Simulation summary

We ran PBE+D3(BJ) on a two-dimensional crystal of WSSe (space group R3m) (2 layers) and found that its cleavage energy Ecl is 0.63 J/m².

When a (100) slab of MoGeSi (space group I4mm) (6.6 Å film) is calculated with DFT (LDA), the workfunction is 4.89 eV.

We ran MACE-MPA-0 (machine-learned potential) on MgCd2ZnSe4 (space group I-4) and found that its G_Hill is 16.65 GPa, its VRH Young's modulus is 44.38 GPa, its stiffness matrix element C11 is 56.97 GPa, its stiffness matrix element C12 is 37.99 GPa, its stiffness matrix element C13 is 38.00 GPa and its stiffness matrix element C33 is 56.60 GPa.

We ran DFT (r2SCAN) on a neutral vacant P site (VP) (site 2 of 5) in Ga6P5As (space group P3m1) (36-atom cell) (remark: doubtful) and found that its theoretical largest spacing between adjacent energy levels near the Fermi level is 0.368 eV.

When Mg2Zn3CdO6 (space group Cm) is calculated with SevenNet-l3i5 (machine-learned potential), the incompressibility is 117 GPa.

We ran r2SCAN+rVV10 on ordered Ge0.5Si2.5N4 (space group Pm) and found that its theoretical largest spacing between adjacent energy levels near the Fermi level is 4.299 eV and its theoretical occupied-unoccupied gap is 4.299 eV.

We ran TPSS on a (11-20) slab of K2PtC2 (space group P-3m1) (5.1 Å film) and found that its CBM depth below vacuum is 0.58 eV.

We ran DFT (PBE) on Ge (germanium) (space group Ia-3) and found that its density of states N(E) averaged over approximately EF ± 0.2 eV is 0.185 states/eV per atom.

When a Bi substitutional on Li (BiLi) in LiPt2 (space group Fd-3m) (12.5% Bi) is calculated with DFT (r2SCAN) (remark: doubtful), the density of states N(E) averaged over approximately EF ± 0.4 eV is 0.333 states/eV per atom.

When a (100) slab of ordered Hf0.5Zr0.5O2 (space group Pmmn) (7.1 Å film) is calculated with DFT (PBEsol), the surface formation energy is 1.14 J/m².

When SrBiSbO6 (space group P312) is calculated with BLYP+D4, the cell volume per atom is 15.4 A^3/atom.

We ran WC on Co5Cu (space group P-62m) and found that its density of states N(E) averaged over approximately EF ± 0.4 eV is 0.866 states/eV per atom, its electron spin polarization in an energy window around EF is -57.87 % and its maximum local spin moment is 1.601 μ_B.